Calculated properties

NaBaPdH3 in P63/mmc by r2SCAN meta-GGA → hydrostatic pressure coefficient of the energy gap 27.6 meV/GPa, calculated V(dE_g/dV) -1.06 eV, calculated change in the smallest direct energy gap per unit volumetric strain -1.34 eV, B 38.3 GPa
Sr(N3)Cl in P21/m, No. 11 by r2SCAN meta-GGA → formation enthalpy -1.03 eV/atom
Y2Sc5Ni2 in Cmce, No. 64 by r2SCAN meta-GGA → magnetisation μ0M 0.12 T, spin polarization of the density of states at the Fermi level 6 %
Cs2Ca2BiSb in P4mm, No. 99 by r²SCAN+rVV10 → hydrostatic pressure coefficient of the energy gap 207 meV/GPa, calculated V(dE_g/dV) -3.93 eV, calculated change in the smallest direct energy gap per unit volumetric strain -3.63 eV, B 19.0 GPa
Ti3Si in Cmcm, No. 63 by r2SCAN meta-GGA → elastic constant C11 198 GPa, elastic constant C12 93.7 GPa, elastic constant C13 97.6 GPa, elastic constant C22 243 GPa, elastic constant C23 78.2 GPa, elastic constant C33 265 GPa
ScNiRuAl in Pmmm, No. 47 by r2SCAN meta-GGA → interband contribution to ε2 at 0.5 eV 55, interband contribution to ε2 at 0.75 eV 42, interband contribution to ε2 at 1 eV 33, interband contribution to ε2 at 1.25 eV 35, interband contribution to ε2 at 1.5 eV 34, interband contribution to ε2 at 2 eV 19
RbK2Tl2Cl5 in Immm, No. 71 by r²SCAN+rVV10 shifted to the HSE06 gap → refractive index n (λ → ∞) 1.78, ε_inf 3.17, n at 589 nm 1.83, double refraction at long wavelengths 0.025, birefringence at a wavelength of 589 nm 0.033, νd 23
HgGe2Br4 in Cm, No. 8 by r²SCAN+rVV10 shifted to the HSE06 gap → calculated E_onset − Eg 0.05 eV, energy at which direct absorption first reaches 10 per micrometre 2.70 eV, α at 589 nm (direct transitions only) 0.00 per μm, ideal solar cell efficiency for a 0.5 μm thick absorber with direct absorption only 14.0 %
TlCaVF6 in Imma, No. 74 by HSE06 hybrid DFT → calculated minimum direct band gap 3.68 eV, calculated Eg (with SOC) 3.60 eV
Mg2Ni5B2As in P4/mbm, No. 127 by r2SCAN meta-GGA → nearest-neighbour Ni–B distance 2.06 Å, nearest-neighbour Mg–B distance 2.49 Å, nearest-neighbour Ni–As distance 2.49 Å
Sr2DyRuO6 in P21/c, No. 14 by r²SCAN shifted to the HSE06 gap → index of refraction at 589 nm along a principal axis tilted 12° from a 2.33, refractive index nb at 589 nm 2.34, refractive index at 23° from [001] at a wavelength of 589 nm 2.38
Hf4TiRh3 in Pmmm, No. 47 by r2SCAN meta-GGA → N_5d(EF) of Hf in states/(eV·Hf atom) 0.67, N_3d(EF) of Ti in states/(eV·Ti atom) 0.61, N_4d(EF) of Rh in states/(eV·Rh atom) 0.42